At the DD-r2SCANH with spin-orbit coupling level, Be2GeSiN4 (space group I-4) shows a DD-r2SCANH minimum direct gap minus fundamental gap of 0.13 eV. According to DD-r2SCANH, P3N3F6 (space group Pnma, No. 62) has a DD-r2SCANH minimum direct gap minus fundamental gap of 0.00 eV. At the DD-r2SCANH with spin-orbit coupling level, TiGe2O6 (space group Pbcn) shows a DD-r2SCANH minimum direct gap minus fundamental gap of 0.23 eV. According to DD-r2SCANH, Li2CaO2 (space group P-3m1, No. 164) has a DD-r2SCANH minimum direct gap minus fundamental gap of 0.24 eV.